DFT results

unsupported 6-cation-layer HfO2 (-111) slab cleaved from the monoclinic P21/c phase, adsorbate-free, 1 Ca substituted for Hf and 1 O removed per 44 Å² cell, Ca one cation layer below the outermost
functional: r2SCAN on r2SCAN+rVV10 geometries
remark: the same calculation in r2SCAN+rVV10 missed its lab check; includes a move of the O vacancy to the surface
segregation energy of Ca from the film's middle, negative if favorable: -0.951 eV per Ca

a free-standing (-111) film of 6 cation layers cut from monoclinic (P21/c) ZrO2, bare, doped with 1 Ca for Zr and 1 O vacancy per 44 Å² cell, dopants in the outermost cation layer
functional: r2SCAN on r2SCAN+rVV10 geometries
remark: the same calculation in r2SCAN+rVV10 missed its lab check
segregation energy of Ca from the film's middle, negative if favorable: -1.966 eV per Ca